Calculated properties

Calculations on Y5Ir3 in P4/ncc, No. 130 with r²SCAN yield a Δa/a_0 in percent at a ΔV/V_0 of 1% of 0.29 and a % change in c per 1% change in cell volume of 0.43. Calculations on CuC2O2N2H10Cl2 in P-1, No. 2 with r2SCAN+rVV10 yield a Δa/a_0 in percent at a ΔV/V_0 of 1% of 0.35, a percentage b-axis strain at 1% volumetric strain of 0.31 and a % change in c per 1% change in cell volume of 0.32. With r2SCAN+rVV10, we obtain for 2H-NbSe2 a Δa/a_0 in percent at a ΔV/V_0 of 1% of 0.14 and a % change in c per 1% change in cell volume of 0.71. With r²SCAN, we obtain for base-centered orthorhombic (BCO) TiNi a Δa/a_0 in percent at a ΔV/V_0 of 1% of 0.48, a percentage b-axis strain at 1% volumetric strain of 0.32 and a % change in c per 1% change in cell volume of 0.19. Calculations on Ba2MgGe2O7 in P-421m with r²SCAN yield a Δa/a_0 in percent at a ΔV/V_0 of 1% of 0.32 and a % change in c per 1% change in cell volume of 0.36. With r²SCAN, we obtain for MnCN2 in R-3m, No. 166 a Δa/a_0 in percent at a ΔV/V_0 of 1% of 0.47 and a % change in c per 1% change in cell volume of 0.07. With r²SCAN, we obtain for Zr4RhZn in P4/mmm, No. 123 a Δa/a_0 in percent at a ΔV/V_0 of 1% of 0.28 and a % change in c per 1% change in cell volume of 0.44. With r²SCAN, we obtain for hcp Hf a Δa/a_0 in percent at a ΔV/V_0 of 1% of 0.34 and a % change in c per 1% change in cell volume of 0.33. Calculations on SmSF in P4/nmm with r²SCAN yield a Δa/a_0 in percent at a ΔV/V_0 of 1% of 0.32 and a % change in c per 1% change in cell volume of 0.36. Calculations on Cu2O in Imma with r²SCAN yield a Δa/a_0 in percent at a ΔV/V_0 of 1% of 0.15, a percentage b-axis strain at 1% volumetric strain of 0.00 and a % change in c per 1% change in cell volume of 0.85. Calculations on YOF in P21/c, No. 14 with r²SCAN yield a Δa/a_0 in percent at a ΔV/V_0 of 1% of 0.39, a percentage b-axis strain at 1% volumetric strain of 0.33 and a % change in c per 1% change in cell volume of 0.31. Calculations on Ti3B4 in Immm with r²SCAN yield a Δa/a_0 in percent at a ΔV/V_0 of 1% of 0.29, a percentage b-axis strain at 1% volumetric strain of 0.38 and a % change in c per 1% change in cell volume of 0.33. With r²SCAN, we obtain for Sc(H2PO4)3 in R3c a Δa/a_0 in percent at a ΔV/V_0 of 1% of 0.42 and a % change in c per 1% change in cell volume of 0.16. With r²SCAN, we obtain for ZrIr in Cmcm a Δa/a_0 in percent at a ΔV/V_0 of 1% of 0.38, a percentage b-axis strain at 1% volumetric strain of 0.38 and a % change in c per 1% change in cell volume of 0.25. With r2SCAN+U, we obtain for K6Co2O5 in P42/mnm, No. 136 a Δa/a_0 in percent at a ΔV/V_0 of 1% of 0.41 and a % change in c per 1% change in cell volume of 0.18. With r²SCAN, we obtain for MgGa2 in P63/mmc a Δa/a_0 in percent at a ΔV/V_0 of 1% of 0.28 and a % change in c per 1% change in cell volume of 0.44. Calculations on Ge8Te7Se in R3m with r2SCAN+rVV10 yield a Δa/a_0 in percent at a ΔV/V_0 of 1% of 0.15 and a % change in c per 1% change in cell volume of 0.69. Calculations on Ag3BO3 in R-3c, No. 167 with r²SCAN yield a Δa/a_0 in percent at a ΔV/V_0 of 1% of -0.27 and a % change in c per 1% change in cell volume of 1.54. With r2SCAN+U, we obtain for 2H-AgCoO2 in P63/mmc a Δa/a_0 in percent at a ΔV/V_0 of 1% of 0.39 and a % change in c per 1% change in cell volume of 0.23. With r²SCAN, we obtain for YO in R-3m, No. 166 a Δa/a_0 in percent at a ΔV/V_0 of 1% of 0.41 and a % change in c per 1% change in cell volume of 0.18. With r²SCAN, we obtain for LaY3S6 in P21/m a Δa/a_0 in percent at a ΔV/V_0 of 1% of 0.37, a percentage b-axis strain at 1% volumetric strain of 0.35 and a % change in c per 1% change in cell volume of 0.26. With r²SCAN, we obtain for ordered AgAlSe0.5S1.5 in C2, No. 5 a Δa/a_0 in percent at a ΔV/V_0 of 1% of 0.36, a percentage b-axis strain at 1% volumetric strain of 0.33 and a % change in c per 1% change in cell volume of 0.26. With r²SCAN, we obtain for MgAl2S4 in Pnma a Δa/a_0 in percent at a ΔV/V_0 of 1% of 0.42, a percentage b-axis strain at 1% volumetric strain of 0.35 and a % change in c per 1% change in cell volume of 0.23. With r²SCAN, we obtain for ZnAu2F8 in P21/c, No. 14 a Δa/a_0 in percent at a ΔV/V_0 of 1% of 0.15, a percentage b-axis strain at 1% volumetric strain of 0.54 and a % change in c per 1% change in cell volume of 0.30. With r²SCAN, we obtain for V8N in P42/mnm, No. 136 a Δa/a_0 in percent at a ΔV/V_0 of 1% of 0.34 and a % change in c per 1% change in cell volume of 0.32. With r²SCAN, we obtain for Ni3S2 in R32 a Δa/a_0 in percent at a ΔV/V_0 of 1% of 0.30 and a % change in c per 1% change in cell volume of 0.39. With r²SCAN, we obtain for ZrSn2 in Fddd, No. 70 a Δa/a_0 in percent at a ΔV/V_0 of 1% of 0.39, a percentage b-axis strain at 1% volumetric strain of 0.42 and a % change in c per 1% change in cell volume of 0.18. Calculations on BaCaMgSbAs in Cmc21 with r2SCAN+rVV10 yield a Δa/a_0 in percent at a ΔV/V_0 of 1% of 0.27, a percentage b-axis strain at 1% volumetric strain of 0.32 and a % change in c per 1% change in cell volume of 0.40. With r²SCAN, we obtain for bowieite (Rh2S3) a Δa/a_0 in percent at a ΔV/V_0 of 1% of 0.36, a percentage b-axis strain at 1% volumetric strain of 0.30 and a % change in c per 1% change in cell volume of 0.33. Calculations on BaSnF6 in R-3, No. 148 with r²SCAN yield a Δa/a_0 in percent at a ΔV/V_0 of 1% of 0.36 and a % change in c per 1% change in cell volume of 0.28. Calculations on Sr3NbO6 in P21/c, No. 14 with r²SCAN (remark: In frozen waves, with the same functional and other k-points, the mode nearest to the one at 229i cm⁻¹ lies at 209i, so that frequency is doubtful; In frozen waves, with the same functional and other k-points, the mode nearest to the one at 166i cm⁻¹ lies at 147i, so that frequency is doubtful; In frozen waves, with the same functional and other k-points, the mode nearest to the one at 162i cm⁻¹ lies at 147i, so that frequency is doubtful) yield a Δa/a_0 in percent at a ΔV/V_0 of 1% of 0.28, a percentage b-axis strain at 1% volumetric strain of 0.29 and a % change in c per 1% change in cell volume of 0.41. With r²SCAN, we obtain for YbCu2 in Imma, No. 74 a Δa/a_0 in percent at a ΔV/V_0 of 1% of 0.24, a percentage b-axis strain at 1% volumetric strain of 0.46 and a % change in c per 1% change in cell volume of 0.29.